First-principles data

Calculations on hydrogen at an interstitial site next to fluorine incorporated on the oxygen sublattice in theta-Al2O3 in No. 12 (charge 0, at a 3-fold site of O, C1 symmetry, local vibrational mode: the 2nd highest of 3) with PBEsol at r2SCAN's lattice yield a harm. freq. of 1630 cm⁻¹. Calculations on an aluminum self-interstitial in Zr4Al3 in No. 191 with r²SCAN (remark: this method missed its lab check on diffusion in compounds; a lower path may exist) yield an activation energy for migration within the ab plane of 0.27 eV, a basal-plane diffusion activation energy Q, E_f + Em, stoichiometric composition at 300 °C of 4.57 eV, an Em along c of 1.13 eV and an activation enthalpy for diffusion parallel to c, ΔHf + ΔHm, at stoichiometry and 300 °C of 5.43 eV. With PBE0-D3(BJ)//ωB97X-D3(BJ), we obtain for the gas-phase ion-pair dissociation e⁻ + SiCl(OSiH3) → Si(OSiH3)⁺ + Cl⁻ + e⁻ (remark: not checked against measurements) a thermodynamic energy threshold E_thr at 0 K of 7.46 eV. Calculations on an O atom (bonded to 1 In and 3 Zn at 1.98 to 2.10 Å) in amorphous indium gallium zinc oxide with an atomic ratio of In:Ga:Zn = 1:1:2 (melt-quench model no. 2, without defects) with HSE06 on r2SCAN geometries (remark: such values missed their lab check; a learned potential made the glass) yield a ¹⁷O quadrupole coupling constant (C_Q) of 4.26 MHz. With DD-PBE0, we obtain for O-site N in amorphous In-Zn mixed oxide ([In]:[Zn] = 1:1) (O position, pre-defect bond distances (Å): 1.96 (Zn), 2.09 (In), 2.14 (In), 2.22 (Zn)) (remark: a learned potential made the glass; not checked against measurements, and a related check on crystals missed; a single hole may be bound too weakly; one site in one model; includes a lasting rearrangement of the glass) a (+1/0) charge transition level below the CBM of 0.56 eV and a (+1/0) charge transition level above the VBM of 2.18 eV. Calculations on the reaction Al-N + H2 → Al-H + H-N of one molecule with one Al-N bond in vitreous AlN (one typical site with d(Al–N) = 1.97 Å, CN(attacked Al) = 4 N, CN(leaving N) = 4 Al, ∠Al–N–Al = 89°, 107° and 112° to this bond) with r2SCAN+rVV10 (remark: a learned potential made the glass) yield a zero-point energy correction to the pre-reaction complex energy (relative to the free gas and the empty glass) of 0.18 eV. Calculations on C on O's site next to interstitial Ga in beta-Ga2O3 in C2/m (charge +3, on the Ga site with 4 O at 1.84 to 1.87 Å and the O site with 3 Ga at 1.84 to 1.94 Å) with r²SCAN (remark: such values missed their lab check) yield an initial-state O 1s ΔBE referenced to the defect-free host (1 atom, distance to defect center 3.5 Å, algebraic minimum over 2 nonequivalent sites at that distance) of 0.52 eV, an initial-state O 1s core-level binding energy shift relative to the pristine crystal for an atom 3.5 Å from the defect center (higher value of 2 inequivalent site types at that distance) of 1.69 eV and an initial-state chemical shift of the oxygen 1s binding energy for one atom 4.4 Å from the centre of the defect, referenced to the perfect lattice of 0.66 eV. Calculations on NiAl in No. 221 (constant hydrostatic P = 4 GPa, tension ∥ [111], other σij relaxed, σ and ε referenced to the state under P alone) with RPBE (remark: past the first instability in r2SCAN) yield a true tensile stress σ at ε = 30% of 22.2 GPa. Calculations on interstitial O in a stack of monoclinic HfO2(010) between TiN(001) electrodes with 3.7 extra O per nm² (9.4×10¹³ defects/cm² in monoclinic HfO2, 10.4 Å from the electrode's outermost atomic layer at interface 1) with LAK (remark: one site in one model; the defect moves or rebonds away from this site; a lone defect's would differ; only one void was searched; not checked against measurements) yield a defect formation energy for electrons exchanged with the electrode Fermi level, with respect to O2 molecules of -0.84 eV. With r2SCAN on PBEsol geometries, we obtain for a random distribution of silicon vacancies in Mo5Si3 in No. 140 (6.2 defects per 100 lattice sites, i.e. 17% of the Si sublattice) a DOS at EF of 0.63 states/(eV atom). With PBEsol + defect scattering theory, we obtain for germanium incorporated on the aluminum sublattice in CuAl2 in No. 140 (remark: not checked against measurements) an isotropic average of the dilute-limit defect resistivity per at.% of 1.67 μΩ cm per at.%. With harmonic transition-state theory on optB88-vdW//rev-vdW-DF2, we obtain for the reaction Mo(CO)6* → Mo(CO)5* + CO* on Si-terminated tetragonal MoSi2(112) precovered with 15.7 Si per nm² (supercell area of 1.65 nm²) (remark: the same calculation in rev-vdW-DF2 missed its lab check on clean surfaces' barriers; the surface itself rearranges; the layer rearranges into a lower form than its reference; the barrier may be far too high, as the path may not begin at the reactant's lowest pose; the search may have missed a lower arrangement of the layer; the layer is metastable; the barrier may be far too high, as the top wasn't joined to the reactant; no saddle, as the path falls straight to the products) a 200 °C forward rate constant, log10(k/s⁻¹) of 6.0, a 300 °C forward rate constant, log10(k/s⁻¹) of 7.1, a 400 °C forward rate constant, log10(k/s⁻¹) of 7.8 and a log10 of the reverse reaction rate per site in s⁻¹ at unit coverages and 300 °C of 3.7. Calculations on CH3 adsorbed on Ru(0001) precovered with 5.9 I per nm² (1.02 nm² cell) with optB88-vdW//rev-vdW-DF2 (remark: the same calculation in rev-vdW-DF2 missed its lab check on clean surfaces) yield an energy of adsorption (negative = exothermic) of -2.04 eV and a ΔE_ads relative to the clean surface (positive = weaker adsorption) of 0.29 eV. Calculations on an O atom (bonded to 2 Ga and 1 Zn; 3.63 Å from the defect) at interstitial H (charge -1; as H on metal; nearest metals Zn at 1.7 Å, Ga at 1.7 Å, Zn at 2.3 Å, Zn at 2.7 Å and Ga at 3.1 Å) in amorphous In-Ga-Zn oxide (In:Ga:Zn = 4:1:1) with LAK on r2SCAN geometries (remark: such values missed their lab check; a learned potential made the glass; usually not the lowest form at this charge) yield a ¹⁷O quadrupole coupling constant (C_Q) of 5.12 MHz. With LAK on r2SCAN geometries, we obtain for an O atom (bonded to 3 In at 2.02 to 2.32 Å) in amorphous In-Ga-Zn oxide (In:Ga:Zn = 2:2:1) (defect-free, quenched sample 3) (remark: such values missed their lab check; a learned potential made the glass) a ¹⁷O quadrupole coupling constant (C_Q) of 4.14 MHz. With r2SCAN-D4//ωB97X-D3(BJ), we obtain for the gas-phase ligand exchange WO2Cl2 + SiH3N(CH3)2 → WO2(N(CH3)2)Cl + SiH3Cl (remark: not checked against measurements) a ΔH‡(298 K) relative to separated reactants on the singlet surface of 10.5 kJ/mol. Calculations on RP-phase Ca4Zr3O10 (P21/c space group, no applied stress, a ≤ b in the frame of the ideal RP cell) with GGA-PBEsol (remark: the same calculation in PBEsol on the r2SCAN+rVV10 structure missed its lab check; the Ruddlesden-Popper cell can't hold tilts that may lower it) yield an electronic dielectric constant along a of 4.46, a high-frequency dielectric constant along b of 4.46 and an ε∞ along c of 4.37. With HSE, we obtain for As on Al's site in alpha-AlF3 in R-3c (with the pure elements as reservoirs) (remark: not checked against measurements) a defect formation energy of the -3 charge state for EF at the valence band edge of 35.84 eV. Calculations on dissociation of adsorbed AlH2(N(CH3)2) into adsorbed AlH(N(CH3)2) and an adsorbed H atom on the Al/Sc-terminated (111) surface of Al3Sc with RPBE//rev-vdW-DF2 (remark: this method puts whole depositions too far uphill) yield a reaction energy with each species adsorbed separately of -0.16 eV. Calculations on adsorbed NH3 on the (111) surface of copper (supercell area of 0.9 nm²) with optB88-vdW//rev-vdW-DF2 yield a mean adsorption energy per adsorbate at 1.1 per nm² (negative values mean binding) of -0.68 eV, a mean adsorption energy per adsorbate at 2.2 per nm² (negative values mean binding) of -0.60 eV, a mean adsorption energy per adsorbate at 3.3 per nm² (negative values mean binding) of -0.52 eV, a mean adsorption energy per adsorbate at 4.4 per nm² (negative values mean binding) of -0.48 eV and a mean adsorption energy per adsorbate at 6.7 per nm² (negative values mean binding) of -0.32 eV. With PBEsol ΔSCF on r2SCAN+rVV10 geometries, we obtain for a surface Zn atom (bonded to 4 O; 1.3 Å below the adsorbate-free surface's top heavy atom; one of 2 alike) beside intact adsorbed EtOH on hydroxylated wurtzite ZnO(0001), with 5.6 bridging OH per nm² (coverage 0.92 per nm²) (remark: the slab has an unscreened polarization field; the slab's own field lowers the top's lines by roughly 0.2 eV against the substrate's; at best metastable, as a reacted form is lower; a bond of the surface opens) a binding energy offset of the zinc 2p3/2 photoemission peak from the substrate's own peak of 0.42 eV. With r2SCAN + a Boltzmann size-effect model, we obtain for Sc3MgRu2 in No. 123 (J ∥ [100] on (001), single crystal, Fuchs-Sondheimer-type diffuse surfaces with p = 0) (remark: not checked against measurements; its bulk resistivity comes from a calculation that missed its lab check) a thin-film resistivity at 295 K and 5 nm thickness of 17.5 uOhm cm, a thin-film resistivity at 295 K and 10 nm thickness of 15.4 uOhm cm and a thin-film resistivity at 295 K and 20 nm thickness of 14.0 uOhm cm. Calculations on the reaction Si-H* + Mo(cht)(CO)3 → Si-Mo(CO)3(cht·H)* (Mo(cht)(CO)3 = tricarbonyl(cycloheptatriene)molybdenum) on Si(100) (2×1) reconstructed surface with every dimer atom capped by one H (1.18 nm² supercell, gas pressure 10 Pa) with transition-state theory on HSE06-D3(BJ)//r2SCAN+rVV10 (remark: r2SCAN+rVV10 missed its lab check on sticking probabilities) yield an Arrhenius activation energy at 250 °C, relative to the adsorbed state of 0.98 eV, a log10(k/s⁻¹) from the adsorbed state at 250 °C of 3.3, a base-10 logarithm of the reverse rate coefficient in s⁻¹ at 250 °C of 5.4 and a lg(rf / s⁻¹) per site, reverse reaction excluded, T = 250 °C of -4.8. Calculations on Al0.83Sc0.17N (wurtzite), La content 16.7% of cation sites (zero pressure, single Al32Sc8La8N48 SQS realization, uniform (no nucleation or domain walls) switching through the layered hexagonal structure) with GGA-PBEsol (remark: not checked against measurements) yield a ferroelectric switching barrier of 173.8 meV per formula unit, a relative energy of the reversed state (initial state = 0, dopants not redistributed) of -19.8 meV per formula unit and a c-axis spontaneous polarization, half the polarization change on switching of 107.2 μC cm⁻². Calculations on the reaction Hf(C2H5)* + 3 F* → Hf vacancy + HfF3(C2H5)(g) at a top Hf atom (originally bonded to already come out onto the surface, 6.3 Å from its site, and has 6 F) on fluorinated monoclinic HfO2(-111), with 18.3 F per nm² (in a rebuilt form of the surface, 1.31 nm² cell) with r2SCAN+rVV10 (remark: not checked against measurements; the surface has many rebuilt forms, and lower ones may exist; the surface is metastable, as it has a lower form) yield a desorption energy of the etching product of 2.79 eV. Calculations on interstitial Ta in β-Si3N4 in P63/m (charge +2, spin 3/2, about S6 symmetry, nucleus: Si with 4 N at 1.72 to 1.79 Å, 3.47 Å from the atom with the most spin, mean of 6 alike) with HSE (remark: the isotropic part lacks core polarization) yield a Si-29 contact hyperfine constant of -8.11 MHz and an A_dip(²⁹Si) (A∥ = A_iso + 2A_dip) of -0.48 MHz. With PBE0-D3(BJ)/SMD//B3LYP-D4, we obtain for the aqueous reaction with reactants SiF3(CH2SiH3) and H2O and products SiH3(CH3) and SiF3(OH) (pure water as a continuum only, non-dissociated solutes at 1 mol/L) (remark: checked against only a few measurements) a Gibbs free energy of reaction at 25 °C of -76.3 kJ/mol. With PBE0-D3(BJ)//ωB97X-D3(BJ), we obtain for the gas-phase dissociative electron attachment e⁻ + BH2(OSiMe3) → BH(OSiMe3)⁻ (rearranged) + H (remark: not checked against measurements) a thermodynamic energy threshold E_thr at 0 K of 2.87 eV. With ωB97M-V//ωB97X-D3(BJ), we obtain for gaseous GaCl3(PMe3) (name: trichloro(trimethylphosphine)gallium) a Ga 4s component of the MO hosting the attached electron after geometry relaxation of the anion of 40 %, a Cl 3p component of the MO hosting the attached electron after geometry relaxation of the anion of 36 %, a Ga 4p component of the MO hosting the attached electron after geometry relaxation of the anion of 16 %, a residual weight of the relaxed anion's extra-electron orbital after projecting out the occupied free-atom shells of 4 % and an rms radius of the added electron's orbital at the anion equilibrium geometry of 2.2 angstrom. Calculations on the gas-phase reaction SiMe2(OMe)2 → SiMe2(OMe) + OMe with ωB97M(2)//PBE0-D3(BJ) (remark: not checked against measurements) yield a reaction enthalpy for bond cleavage at 298 K of 508.0 kJ/mol. Calculations on TiOsSi in No. 46 (r2SCAN cell and atomic positions, with b > a > c) with GGA-PBEsol yield a specific Sharvin conductance, (111) plane of 0.227 ×10¹⁵ S/m². Calculations on the intermediate for Si-O bond breaking in SiO2 wet etching by aqueous F⁻ (cluster model Si(OH)3-OSi(OH)3) (2 further explicit waters, etchant at 1 mol/L, associative path; at this point: adduct) with B3LYP-D4/C-PCM yield an internuclear distance of the scissile Si–O bond to the leaving group of 1.714 angstrom, a silicon–fluorine distance in the new bond of 1.755 angstrom and a new bond–leaving group bond angle of 178 degrees.